Q: What does optB88-vdW//r2SCAN+rVV10 give for the reaction Hf(MeCp)2Me(OMe) → Hf(MeCp)2(OMe)* + Me* (Hf(MeCp)2Me(OMe) = methoxo(methyl)bis(methylcyclopentadienyl)hafnium) on Ru(0001) slab carrying a complete H adlayer in the fcc hollows (1.01 nm² surface unit cell) (remark: r2SCAN+rVV10 missed its lab check on barriers; crowded by its periodic images; from a constrained structure, not a true saddle)?
A: The activation barrier from the adsorbed state is 0.91 eV.

Task: estimate the rev-vdW-DF2//r2SCAN+rVV10 result for the reaction O-H* + Ru(acac)3 → O-Ru(acac)2* + Hacac (Ru(acac)3 = tris(acetylacetonato)ruthenium) on amorphous HfO<sub>2</sub> with 6.7 OH/nm² (2.39 nm² surface unit cell) (remark: r2SCAN+rVV10 missed its lab check on barriers; one patch of a glass that a learned potential made).
Answer: activation barrier from the adsorbed state 1.30 eV and saddle-point energy relative to the isolated reactants 0.11 eV

Q: What does rev-vdW-DF2//r2SCAN+rVV10 give for the reaction MoO2(acac)2 → C10H13MoO6* + H* (by C-H scission, on the surface's metal atoms; MoO2(acac)2 = bis(acetylacetonato)dioxomolybdenum) at a full inhibitor layer of aniline (bound by aniline → C6H6N* + ½ H2; 4.5 per nm²), less one molecule per cell, on bare TiN(100) slab (1.78 nm² surface unit cell) (remark: not checked against measurements; from a constrained structure, not a true saddle; its electronic state is in doubt; other bonds change too)?
A: The activation barrier from the adsorbed state is 1.17 eV.

Task: estimate the HSE06-D3(BJ)//r2SCAN+rVV10 result for the reaction Si-H* + RuCp2 → Si-Ru(C5H5)* + CpH (with further changes of bonds; RuCp2 = bis(cyclopentadienyl)ruthenium) on OH- and H-passivated Si(100)-(2×1) with one of each on every dimer and the OH groups lined up on a single side of the row (1.18 nm² surface unit cell) (remark: r2SCAN+rVV10 missed its lab check on barriers).
Answer: activation barrier from the adsorbed state 2.51 eV and saddle-point energy relative to the isolated reactants 1.63 eV

Q: What does optB88-vdW//r2SCAN+rVV10 give for the reaction N-H* + Ru(tmm)(CO)3 → N-Ru(CO)3(tmm·H)* (Ru(tmm)(CO)3 = tricarbonyl(trimethylenemethane)ruthenium) on β-Si3N4(0001) with 6.0 Si-H and 6.0 NH per nm² (1.50 nm² cell) (remark: r2SCAN+rVV10 missed its lab check on barriers)?
A: The activation barrier from the adsorbed state is 2.82 eV and the saddle-point energy relative to the isolated reactants is 2.17 eV.

Task: estimate the r2SCAN+rVV10 result for the reaction Ru(EtCp)(dmpd) → Ru(EtCp)* + dmpd* (Ru(EtCp)(dmpd) = (2,4-dimethylpentadienyl)(ethylcyclopentadienyl)ruthenium) on clean Co(0001) surface (0.84 nm² surface unit cell) (remark: this method missed its lab check on barriers; a lower, reacted state exists; crowded by its periodic images).
Answer: activation barrier from the adsorbed state 0.57 eV

Task: estimate the optB88-vdW//r2SCAN+rVV10 result for the reaction C6H5S* + H2 → PhSH + H* at a full inhibitor layer of benzenethiol (bound by PhSH → C6H5S* + ½ H2; 2.0 per nm²) on clean W(110) surface (1.48 nm² surface unit cell) (remark: r2SCAN+rVV10 missed its lab check on layers' densities and losses; a lower path may exist; the products lie above the transition state).
Answer: activation barrier from the adsorbed state 1.02 eV, saddle-point energy relative to the isolated reactants 0.93 eV and greatest barrier out of a local minimum on the reaction path 1.92 eV

Task: estimate the r2SCAN+rVV10 result for the reaction O-H* + Ru(EtCp)(dmpd) → O-Ru(dmpd)* + EtCpH (Ru(EtCp)(dmpd) = (2,4-dimethylpentadienyl)(ethylcyclopentadienyl)ruthenium) on amorphous MoO<sub>3</sub> with 4.1 × 10¹⁴ OH/cm² (model of Mo native oxide) (1.46 nm² surface unit cell) (remark: this method missed its lab check on barriers; a spin crossing wasn't calculated; an approximate top, which may be no true saddle; an electron probably moves on adsorption; its electronic state is in doubt; one patch of a glass that a learned potential made; the adsorbed molecule is an ion; the path was followed in a higher electronic state).
Answer: activation barrier from the adsorbed state 1.54 eV

Task: estimate the optB88-vdW//r2SCAN+rVV10 result for the reaction [C4H9S]* + MoCl5 → Cl* + [C4H9S]MoCl4 at a full inhibitor layer of butanethiol (bound by BuSH → C4H9S* + ½ H2; 5.0 per nm²) on (2×1) oxygen-covered Mo(110) surface (½ ML in threefold sites) (1.82 nm² surface unit cell) (remark: not checked against measurements; an unconfirmed saddle; the adsorbed precursor is ionized, so this holds only at about one per cell).
Answer: activation barrier from the adsorbed state 1.64 eV

Q: What does rev-vdW-DF2//r2SCAN+rVV10 give for the reaction Mo(CO)3(cht·H)* + H2 → MoH(CO)3* + cht·H2 on amorphous TiO2 with 4.1 OH·nm⁻² following the surface reaction O-H* + Mo(cht)(CO)3 → O-Mo(CO)3(cht·H)* (1.46 nm² supercell) (remark: not checked against measurements; one patch of a glass that a learned potential made)?
A: The activation barrier from the adsorbed state is 1.13 eV, the saddle-point energy relative to the isolated reactants is 1.04 eV, the adsorbed-product state energy with respect to the isolated reactants is 0.15 eV, the ΔE<sub>r</sub> for non-interacting reactants going to non-interacting products is 0.89 eV, the reaction energy from the separated reactants to the separated products, with the surface annealed is 0.27 eV and the by-product desorption energy is 0.74 eV.

Task: estimate the RPBE//r2SCAN+rVV10 result for the reaction Mn(EtCp)2 → C14H17Mn* + H* (by C-H scission; Mn(EtCp)2 = bis(ethylcyclopentadienyl)manganese) on clean Cu(111) surface (0.88 nm² surface unit cell) (remark: r2SCAN+rVV10 missed its lab check on barriers; crowded by its periodic images; includes a change of spin, on which the methods differ by about 1 eV).
Answer: activation barrier from the adsorbed state 1.48 eV

Q: What does optB88-vdW//r2SCAN+rVV10 give for the reaction [C6H5N]H* + Ru(EtCp)2 → [C6H5N]Ru(EtCp)* + EtCpH (Ru(EtCp)2 = bis(ethylcyclopentadienyl)ruthenium) at a full inhibitor layer of aniline (bound by aniline → C6H6N* + H*; 2.7 per nm²), less one molecule per cell, on amorphous Al<sub>2</sub>O<sub>3</sub> with no terminating surface groups (1.11 nm² surface unit cell) (remark: not checked against measurements; crowded by its periodic images; one patch of a glass that a learned potential made)?
A: The activation barrier from the adsorbed state is 3.75 eV.

Task: estimate the r2SCAN+rVV10 result for the reaction O-H* + AlHMe2 → O-AlHMe* + CH4 (AlHMe2 = hydridodimethylaluminium) on amorphous SiO<sub>2</sub> with 4.1 OH/nm² (1.45 nm² surface unit cell) (remark: this method missed its lab check on barriers; one patch of a glass that a learned potential made; the slab has a lower form).
Answer: activation barrier from the adsorbed state 0.35 eV and saddle-point energy relative to the isolated reactants -1.03 eV

Task: estimate the rev-vdW-DF2//r2SCAN+rVV10 result for the reaction SiMe3(NMe2) → C5H14NSi* + H* (by C-H scission; SiMe3(NMe2) = (dimethylamino)trimethylsilane) on clean Ta(110) surface (1.23 nm² surface unit cell) (remark: r2SCAN+rVV10 missed its lab check on barriers).
Answer: activation barrier from the adsorbed state 0.43 eV and saddle-point energy relative to the isolated reactants -0.52 eV